DFT results

We ran r²SCAN on r²SCAN+rVV10 geometries on the reaction P-O + H2 → P-H + H-O of one molecule with one P-O bond in BPSG with an atomic ratio B:P:Si = 3:2:14 (modeled as Si28B6P4O75) (at one 1.57 Å bond selected for low product energy, attacked P coordinated by 4 O, leaving O by 1 P and 1 Si, P–O–Si angle 163°) (remark: not checked against measurements; the glass is a bond-switching model) and found that its initial-state energy (molecule next to the bond) referenced to the free gas and the bare glass is -0.01 eV. We ran r²SCAN+rVV10 on rescaled rev-vdW-DF2 geometries on a layer of atomic O on the Si-terminated CoSi2(111) surface (10.1 O/nm²) (remark: the same calculation in rev-vdW-DF2 missed its lab check on pure metals; the thin clean slab is slightly more stable with its upper planes slid; the layer reconstructs the surface, and other reconstructions may be lower; metastable, as a structure with a displaced host atom lies lower) and found that its mean adsorption energy per O atom (O taken from gaseous H2O minus H2, negative if exothermic) is -0.75 eV. When perovskite-type SrTiO3 in which tantalum replaces 1 of the titanium atoms and nitrogen replaces 1 of the oxygen atoms in 4 formula units (most favorable arrangement found, cell and ions relaxed, space group P4, referred to pseudo-cubic axes a ≤ b ≤ c) is calculated with DFT (PBEsol) (remark: the same calculation in r2SCAN+rVV10 missed its lab check; the cell is polar, so this may be a frozen ferroelectric's response; omits the quantum motion that keeps real SrTiO3 non-polar), the soft-mode frequency along the a axis is 63 cm-1, the soft-mode wavenumber along b is 63 cm-1, the c-axis soft-mode frequency is 99 cm-1, the Δε_soft/ε_ion along a is 0.31, the soft-mode fraction of the ionic dielectric constant along b is 0.31 and the soft-mode fraction of the ionic dielectric tensor component ε_ion,cc is 0.12. When gaseous Al(OiPr)2 (name: diisopropoxoaluminium) is calculated with ωB97M-V//ωB97X-D3(BJ), the positive-ion energy change on relaxing from the neutral's geometry (ion undergoes rearrangement) is -1.35 eV and the anion energy change on optimisation from the neutral molecule's geometry is -0.46 eV. We ran r²SCAN+rVV10 on the antipolar Pbca polymorph of ZrO2 co-substituted with aluminum (6.25% of metal sites) and gadolinium (6.25% of metal sites) and compensated by oxygen vacancies (3.12% of oxygen sites) (fully relaxed, single Zr28Al2Gd2O62 SQS) (remark: not checked against measurements) and found that its shortest lattice parameter of the pseudocubic cell is 5.065 angstrom, its intermediate pseudo-cubic cell parameter is 5.089 angstrom and its longest pseudocubic lattice constant is 5.220 angstrom. We ran LC-ωPBE-D3(BJ)/SMD//B3LYP-D4 with no outer waters on the aqueous equilibrium [Ce(SO4)(H2O)7]⁺ + SO4²⁻ ⇌ [Ce(SO4)2(H2O)6]⁻ + H2O (ligand, in any protonation state: sulfate) (remark: the same calculation in ωB97M-V/SMD missed its lab check; the method's mean absolute error on like measurements is 8.8 log units) and found that its log10 of the stability constant at 25 °C is 8.1. We ran harmonic transition-state theory on r²SCAN+rVV10//rev-vdW-DF2 on Ir(CH3CH(CH2)CH3)F5* → IrF5* + CH3CH(CH2)CH3* on the Al/Ir-terminated IrAl(110) surface (remark: the same calculation in rev-vdW-DF2 missed its lab check on barriers; a bond is so stretched that an adsorbate may be little more than its pieces; the barrier may be far too high, as the path may not begin at the reactant's lowest pose; only an estimate, as no saddle converged) and found that its base-10 logarithm of the forward reaction rate constant in s⁻¹ at 200 °C is 5.2, its base-10 logarithm of the forward reaction rate constant in s⁻¹ at 300 °C is 6.4 and its base-10 logarithm of the forward reaction rate constant in s⁻¹ at 400 °C is 7.3. We ran rev-vdW-DF2 on an adlayer of CH3CH(CH3)O on Si/Ti-terminated C54-TiSi2(131) (axes a < b < c) (1.11 nm² cell) (remark: not checked against measurements; the surface itself rearranges; at best metastable in rev-vdW-DF2; a forced packing, past saturation; may be far too high, as forms that rebuild the surface were set aside) and found that its mean formation energy per adsorbate at 7.2 per nm², referenced to CH4(g), H2O(g) and H2(g) is 2.10 eV. We ran r²SCAN-D4//ωB97X-D3(BJ) on the gas-phase ion-pair formation e⁻ + BFI → BI⁺ + F⁻ + e⁻ (remark: not checked against measurements) and found that its thermodynamic threshold (T = 0 K) is 11.60 eV. When Ti on Hf's site in monoclinic HfO2 (P21/c) (charge -1, spin 1/2, about C1 symmetry, nucleus: Ti with 7 O at 2.03 to 2.32 Å, part of the defect and with the most spin) is calculated with hybrid DFT (HSE06) (remark: transition-metal guests' couplings missed their lab check; much of the isotropic part may be the PAW potential's error; the orbital term is left out, and may be large), the isotropic HFCC of titanium-47 is 43.4 MHz. We ran LAK ΔSCF on r²SCAN geometries on an O atom (of a hydroxyl; neighbours In at 2.14 Å (which has 6 O), In at 2.19 Å (6 O); H at 0.979 Å; 0.98 Å from the defect) at interstitial H (charge -1; as a hydroxyl; nearest metals Zn at 2.2 Å, In at 2.4 Å, In at 2.6 Å, In at 2.7 Å and Ga at 3.0 Å) in amorphous In-Ga-Zn-O (In:Ga:Zn = 3:1:2) (remark: a learned potential made the glass; metals trap two of the electrons, and in HSE06 such forms are almost never as stable as charge +1; without the cell's charged background, about 0.2 eV higher per unit of positive charge) and found that its ΔBE(O 1s) relative to the O mean in the defect-free film is 0.59 eV. When the BHCl2/Mo(110) adsorption system is calculated with optB88-vdW//rev-vdW-DF2 (remark: the same calculation in rev-vdW-DF2 missed its lab check on binding energies), the Gibbs adsorption energy within the harmonic approximation at 200 °C and 10 Pa is -1.03 eV, the Gibbs adsorption energy within the harmonic approximation at 300 °C and 10 Pa is -0.77 eV and the Gibbs adsorption energy within the harmonic approximation at 400 °C and 10 Pa is -0.51 eV. When the surface reaction CH3CHCH_ads → CH2CHCH_ads + H_ads on TiN(100), N/Ti termination is calculated with r²SCAN+rVV10//rev-vdW-DF2 (remark: not checked against measurements), the Δ_rE for separately adsorbed species is 0.85 eV. When an In atom (bonded to 6 O; 3.83 Å from the defect) at interstitial H (charge -1; as H on metal; nearest metals Zn at 1.7 Å, Ga at 1.9 Å, In at 3.0 Å, In at 3.3 Å and Zn at 3.4 Å) in amorphous InGaZnO4 is calculated with DFT (r2SCAN) (remark: such values missed their lab check, which had only other elements; a learned potential made the glass; usually not the lowest form at this charge), the C_Q (e²qQ/h) of ¹¹⁵In is 155 MHz and the asymmetry parameter of the nuclear quadrupole interaction is 0.60. We ran rev-vdW-DF2 on RuCp2 adsorbed on bare β-Mo2N(001) (not dissociated, surface concentration 0.69E14 cm-2) (remark: the same calculation in r2SCAN+rVV10 missed its lab check; partly dissociated, with a bond stretched by over 18%; the surface is metastable, as it has a lower form; a bond of the surface opens) and found that its E_slab+ads − E_slab − E_ads,free is -2.07 eV. We ran RPBE//r²SCAN+rVV10 on the reaction SiMe3(NEt2) → SiMe3* + NEt2* (SiMe3(NEt2) = (diethylamino)trimethylsilane) on bare Ru(0001) (1.01 nm² cell) (remark: not checked against measurements) and found that its reaction energy from the separated reactants to the adsorbed products is 0.63 eV.